Simulation summary

Sc₂Mn₃RuSi₄ [C222] was studied in DFT (r2SCAN), where its formation energy per atom equals -0.66 eV atom⁻¹.
Within DFT (r2SCAN), BaAuCu [P6̄m2] is found to have a formation energy per atom of -0.47 eV atom⁻¹.
Within r2SCAN+rVV10+SOC, Mo2Zn2C [P63/mmc] is found to have a formation energy per atom of 0.09 eV atom⁻¹.
Ba₂ScAuO₄ [P4/mmm] was studied in SCAN+rVV10, where its formation energy per atom equals -2.88 eV atom⁻¹.
Mg3Ir2RhAl3 [P-62m] was studied in DFT-LDA, where its formation energy per atom equals -0.58 eV atom⁻¹.
ordered Zn₀.₂₅Hg₀.₇₅Se [I4̄2m] was studied in r2SCAN+D4+SOC (remark: doubtful: it includes the strain energy of another functional's geometry), where its formation energy per atom equals -0.40 eV atom⁻¹.
Nb₂FeNiSn₂ [I4̄2d] was studied in DFT (PBEsol), where its formation energy per atom equals -0.32 eV atom⁻¹.
CdNSe₂S [P1̄] was studied in HSE06+D3(BJ), where its formation energy per atom equals 0.18 eV atom⁻¹.
Within hybrid DFT (HSE06), CsAgLi2Sn2S4 [Cm] is found to have a formation energy per atom of -0.76 eV atom⁻¹.
Ga₄NPSbAs [I4̄] was studied in hybrid DFT (HSE06), where its formation energy per atom equals -0.30 eV atom⁻¹.
ordered In₀.₇₅Ga₀.₂₅Te₀.₂₅Se₀.₇₅ [Pm] was studied in DFT-LDA (remark: doubtful: it relaxed to a cell whose proportions differ from the given one's by over 8%), where its formation energy per atom equals -0.39 eV atom⁻¹.
FeRh₄ [I4/m] was studied in hybrid DFT (HSE06) (remark: not the ground state), where its formation energy per atom equals -0.17 eV atom⁻¹.
Within hybrid DFT (HSE06), SrCdOTe [P6₃mc] is found to have a formation energy per atom of -1.59 eV atom⁻¹.
SrCuInS₃ [Cmcm] was studied in rSCAN (remark: doubtful: it includes the strain energy of another functional's geometry), where its formation energy per atom equals -1.16 eV atom⁻¹.
Within PET-OMAD-S (machine-learned potential), Ga₇P₄Sb₃ [R3m] is found to have a formation energy per atom of -0.22 eV atom⁻¹.
Within DFT (PBEsol), KRhO₂ [R3̄m] is found to have a formation energy per atom of -1.14 eV atom⁻¹.